Within r2SCAN with HSE06 band edges, Cl on O's site in Bi25GaO39 (space group P1) (site 1a at 0.16 1.0 0.71) is found to have a (-/+) CTL above the VBM of 2.85 eV and a (-/+) CTL below the CBM of 0.58 eV.